Calculated properties

When ScIr<sub>3</sub>B (space group Pm-3m) is calculated with r²SCAN, the shear modulus μ is 131 GPa and the Young's modulus (Y) is 337 GPa. When NiCuAl (space group P3m1) is calculated with r²SCAN, the shear modulus μ is 51 GPa and the Young's modulus (Y) is 138 GPa. We ran r²SCAN on Zr2Nb2C3 (space group C2/m) and found that its shear modulus μ is 141 GPa and its Young's modulus (Y) is 344 GPa. Experimentally, TiAl3 (tI8, I4/mmm) has a shear modulus of 93 GPa (polycrystal, average of single-crystal constants). Experimentally, TiAl3 (I4/mmm) has a Young's modulus of 220 GPa (nanoindentation). We ran r²SCAN on L12 TiAl<sub>3</sub> and found that its shear modulus μ is 79 GPa and its Young's modulus (Y) is 194 GPa. When SrPtGa (space group P213) is calculated with r²SCAN, the shear modulus μ is 12 GPa and the Young's modulus (Y) is 34 GPa. When Zr<sub>2</sub>Si (space group I4/mcm) is calculated with r²SCAN, the shear modulus μ is 95 GPa and the Young's modulus (Y) is 230 GPa. When CuGa<sub>3</sub>P<sub>2</sub>Se<sub>2</sub> (space group P-4m2) is calculated with r²SCAN, the shear modulus μ is 43 GPa and the Young's modulus (Y) is 110 GPa. We ran r²SCAN on AuIn<sub>3</sub>O<sub>6</sub> (space group P-1) and found that its shear modulus μ is 62 GPa and its Young's modulus (Y) is 166 GPa. When zincblende Sn<sub>0.5</sub>Ge<sub>0.5</sub> is calculated with r²SCAN, the shear modulus μ is 36 GPa and the Young's modulus (Y) is 88 GPa. When rocksalt YBi is calculated with r2SCAN+rVV10, the shear modulus μ is 37 GPa and the Young's modulus (Y) is 92 GPa. When FeGa<sub>4</sub> (space group Im-3m) is calculated with r²SCAN, the shear modulus μ is 55 GPa and the Young's modulus (Y) is 138 GPa. When Sc<sub>2</sub>WO<sub>6</sub> (space group P321) is calculated with r²SCAN, the shear modulus μ is 74 GPa and the Young's modulus (Y) is 195 GPa.